Crystal	Symmetry	Method	Remark	Result
Zr4BN3	No. 166	r2SCAN+rVV10	-	formation energy per atom -1.66 eV/atom
SnGa2CdO6	No. 146	hybrid DFT (HSE06)	-	calculated direct band gap 3.24 eV
In3BiS2	No. 139	r2SCAN+rVV10	-	ρ_calc 6.77 g/cm³; decomposition energy ΔEd (compound minus competing phases) 110 meV/atom; cohesive energy Ec 3.15 eV/atom; total density of states (TDOS) at EF 0.31 per eV per atom
Mg4Ti5NbO16	P1	DFT (r2SCAN)	the magnetic order is undecided	largest site-resolved magnetic moment 0.21 μ_B; spontaneous magnetization 0.04 T; energy advantage of parallel spin alignment over the best alternative arrangement 0.0 meV per magnetic atom